Calculated properties

1. Ca12Al14O33 in P1: r2SCAN meta-GGA density 2.68 g/cm³, energy above competing phases 15 meV/atom, cohesive energy 6.16 eV/atom [measured: Ca12Al14O33 (cubic, I-43d): density = 2.7 g/cm³ (single crystal)]
2. Rb2WO4 in C2/m: r2SCAN meta-GGA density 4.86 g/cm³, energy above competing phases -122 meV/atom, cohesive energy 5.34 eV/atom
3. T2-MgAl2C2 in P-3m1: r²SCAN+rVV10 density 3.01 g/cm³, energy above competing phases -43 meV/atom, cohesive energy 5.15 eV/atom
4. GaMgBaLiSiN<sub>4</sub> in P4<sub>2</sub>: r²SCAN+rVV10 density 4.78 g/cm³, energy above competing phases 30 meV/atom, cohesive energy 4.69 eV/atom